Li₂ZnGeS₂Se₂ (space group Fmm2, No. 42) by SevenNet-l3i5 (machine-learned potential) → G_VRH 16.12 GPa, Young's modulus E in the Hill approximation 42.42 GPa, Poisson's ratio (Voigt–Reuss–Hill average) 0.315, longitudinal acoustic velocity (polycrystalline average) 4.118 km s⁻¹, polycrystalline transverse sound velocity 2.139 km s⁻¹, Debye temperature from elastic wave velocities 254.2 K
La₂NiLiSn₄ (space group Amm2, No. 38) by PET-OMat-S (machine-learned potential) → G_VRH 30.59 GPa, Young's modulus E in the Hill approximation 78.55 GPa, Poisson's ratio (Voigt–Reuss–Hill average) 0.284, longitudinal acoustic velocity (polycrystalline average) 3.829 km s⁻¹, polycrystalline transverse sound velocity 2.104 km s⁻¹, Debye temperature from elastic wave velocities 240.2 K